Crystal, System, Functional, Remark, Result
"methylated amorphous SiO2 (a model of SiOCH), with 2.8 Si-CH3 and 1.4 OH per nm²", "reaction O-H* + Cu(dmap)2 → O-Cu(dmap)* + Hdmap (Cu(dmap)2 = bis(1-dimethylamino-2-propoxo)copper) at a full inhibitor layer of (dimethylamino)trimethylsilane (bound by SiMe3(NMe2) + H* → SiC3H9* + C2H7N; 0.7 per nm²), 1.45 nm² cell, gas at 10 Pa", transition-state theory on optB88-vdW//r2SCAN+rVV10, not checked against measurements; one patch of a glass that a learned potential made; the slab may have a lower form; with estimated vibrations, "log10 of the site-normalized net reaction rate in s⁻¹ at 150 °C, with competing channels neglected -0.7; log10 of the site-normalized net reaction rate in s⁻¹ at 250 °C, with competing channels neglected 0.2; log10 of the site-normalized net reaction rate in s⁻¹ at 350 °C, with competing channels neglected 0.8"
bare TiN(100), "reaction Co(CO)3(NO) → O* + C3CoNO3* at a full inhibitor layer of aniline (bound by aniline → C6H6N* + ½ H2; 4.5 per nm²), less one molecule per cell,, 1.78 nm² cell, gas at 10 Pa", transition-state theory on rev-vdW-DF2//r2SCAN+rVV10, "not checked against measurements; from a constrained structure, not a true saddle; the top may be a constrained point on the way into the layer; with estimated vibrations", "log10 of the site-normalized net reaction rate in s⁻¹ at 150 °C, with competing channels neglected -0.8; log10 of the site-normalized net reaction rate in s⁻¹ at 250 °C, with competing channels neglected -3.5; log10 of the site-normalized net reaction rate in s⁻¹ at 350 °C, with competing channels neglected -5.4"
clean (110) facet of W, "reaction C6H5* + H2O → C6H6 + OH* at a full inhibitor layer of C6H6 (bound by C6H6 → C6H5* + ½ H2; 2.7 per nm²), surface cell area 1.48 nm², p = 10 Pa", transition-state theory on optB88-vdW//r2SCAN+rVV10, r2SCAN+rVV10 missed its lab check on layers' densities and losses; includes a rearrangement of the surface; the loss may only thin the layer, "log10 of the site-normalized net reaction rate in s⁻¹ at 150 °C, with competing channels neglected 2.5; log10 of the site-normalized net reaction rate in s⁻¹ at 250 °C, with competing channels neglected 2.1; log10 of the site-normalized net reaction rate in s⁻¹ at 350 °C, with competing channels neglected 1.9; log10 of the site-normalized net reaction rate in s⁻¹ at 450 °C, with competing channels neglected 1.7"
Cl-terminated monoclinic HfO2(-111) (2.3 terminal and 6.9 bridging Cl nm⁻²), "reaction Cl* + Hf(NEtMe)4 → NEtMe* + HfCl(NEtMe)3 (Hf(NEtMe)4 = tetrakis(ethylmethylamido)hafnium), surface cell area 1.31 nm², p = 10 Pa", transition-state theory on HSE06-D3(BJ)//r2SCAN+rVV10, r2SCAN+rVV10 missed its lab check on sticking probabilities; includes the strain of a crowded layer, "log10 of the site-normalized net reaction rate in s⁻¹ at 150 °C, with competing channels neglected -15.2; log10 of the site-normalized net reaction rate in s⁻¹ at 250 °C, with competing channels neglected -13.4; log10 of the site-normalized net reaction rate in s⁻¹ at 350 °C, with competing channels neglected -12.2; log10 of the site-normalized net reaction rate in s⁻¹ at 450 °C, with competing channels neglected -11.3"
clean (100) facet of Cu, "reaction Ru(tmm)(CO)3 → Ru(tmm)(CO)2* + CO* (Ru(tmm)(CO)3 = tricarbonyl(trimethylenemethane)ruthenium) at a full inhibitor layer of aniline (bound by aniline → C6H6N* + ½ H2; 3.9 per nm²), less one molecule per cell,, surface cell area 1.01 nm², p = 10 Pa", transition-state theory on rev-vdW-DF2//r2SCAN+rVV10, "not checked against measurements; from a constrained structure, not a true saddle; the inhibitors move aside, over an unknown barrier; the product can fall back, so it assumes a further step that takes 1 s; the top may be a constrained point on the way into the layer; with estimated vibrations", "log10 of the site-normalized net reaction rate in s⁻¹ at 150 °C, with competing channels neglected -15.5; log10 of the site-normalized net reaction rate in s⁻¹ at 250 °C, with competing channels neglected -15.0; log10 of the site-normalized net reaction rate in s⁻¹ at 350 °C, with competing channels neglected -14.6"
"Si(100)-(2×1), with one H on each dimer atom, carrying the product of Ru(chd)(CO)3 → Ru(chd)(CO)2* + CO", "reaction RuH(chd)(CO)2* + H2 → RuH(chd)(CO)(H2)* + CO, surface cell area 1.18 nm², p = 10 Pa", transition-state theory on ωB97M-V//r2SCAN+rVV10, not checked against measurements; an unconfirmed saddle; other bonds change too; the saddle may be that of another motion; with estimated vibrations, "log10 of the site-normalized net reaction rate in s⁻¹ at 150 °C, with competing channels neglected -15.7; log10 of the site-normalized net reaction rate in s⁻¹ at 250 °C, with competing channels neglected -12.2; log10 of the site-normalized net reaction rate in s⁻¹ at 350 °C, with competing channels neglected -9.9; log10 of the site-normalized net reaction rate in s⁻¹ at 450 °C, with competing channels neglected -8.2"
Ru(0001) + (2×2)-O_hcp at θ = 1/4, "reaction [C6H5N]H* + Hf(NMe2)4 → [C6H5N]Hf(NMe2)3* + HNMe2 (Hf(NMe2)4 = tetrakis(dimethylamido)hafnium) at a full inhibitor layer of aniline (bound by aniline → C6H6N* + ½ H2; 4.0 per nm²), surface cell area 1.76 nm², p = 10 Pa", transition-state theory on r2SCAN+rVV10, "not checked against measurements; from a constrained structure, not a true saddle; the final products' energy is unknown; with estimated vibrations", "log10 of the site-normalized net reaction rate in s⁻¹ at 150 °C, with competing channels neglected -47.4; log10 of the site-normalized net reaction rate in s⁻¹ at 250 °C, with competing channels neglected -39.4; log10 of the site-normalized net reaction rate in s⁻¹ at 350 °C, with competing channels neglected -33.9"
bare NiAl(110), "reaction [C4H9S]* + HfCl4 → Cl* + [C4H9S]HfCl3 at a full inhibitor layer of butanethiol (bound by BuSH → C4H9S* + ½ H2; 6.5 per nm²), less one molecule per cell,, 0.92 nm² cell, gas at 10 Pa", transition-state theory on r2SCAN+rVV10, "not checked against measurements; a structure isn't fully relaxed; from a constrained structure, not a true saddle; the final products' energy is unknown; the reference layer relaxed to a lower form; the top may be a constrained point on the way into the layer; with estimated vibrations", "log10 of the site-normalized net reaction rate in s⁻¹ at 150 °C, with competing channels neglected -36.8; log10 of the site-normalized net reaction rate in s⁻¹ at 250 °C, with competing channels neglected -29.7; log10 of the site-normalized net reaction rate in s⁻¹ at 350 °C, with competing channels neglected -24.9"
clean (111) facet of Rh, "reaction MoCl5 → MoCl4* + Cl* at a full inhibitor layer of butanethiol (bound by BuSH → C4H9S* + ½ H2; 7.0 per nm²), surface cell area 0.99 nm², p = 10 Pa", transition-state theory on optB88-vdW//r2SCAN+rVV10, "not checked against measurements; a structure isn't fully relaxed; a surface atom is drawn up, over an unknown barrier; from a constrained structure, not a true saddle; its electronic state is in doubt; r2SCAN+rVV10's magnetism here may be an artefact; the adsorbed precursor is ionized, so this holds only at about one per cell; the final products' energy is unknown; with estimated vibrations", "log10 of the site-normalized net reaction rate in s⁻¹ at 250 °C, with competing channels neglected -37.3; log10 of the site-normalized net reaction rate in s⁻¹ at 400 °C, with competing channels neglected -29.3; log10 of the site-normalized net reaction rate in s⁻¹ at 550 °C, with competing channels neglected -24.2"
"amorphous WO3 with 4.1 OH per nm² (a model of tungsten's native oxide), carrying the product of Ru(PhEt)(Et-chd) → Ru(PhEt)* + Et-chd", "reaction Ru(PhEt)* + H2 → RuH(PhEt)* + H* (with that H on an atom that held the fragment), surface cell area 1.46 nm², p = 10 Pa", transition-state theory on optB88-vdW//r2SCAN+rVV10, "not checked against measurements; a lower path may exist; its electronic state is in doubt; one patch of a glass that a learned potential made; the precursor's own reaction is doubtful; the product can fall back, so it assumes a further step that takes 1 s", "log10 of the site-normalized net reaction rate in s⁻¹ at 150 °C, with competing channels neglected -10.4; log10 of the site-normalized net reaction rate in s⁻¹ at 250 °C, with competing channels neglected -10.5; log10 of the site-normalized net reaction rate in s⁻¹ at 350 °C, with competing channels neglected -10.6; log10 of the site-normalized net reaction rate in s⁻¹ at 450 °C, with competing channels neglected -10.6"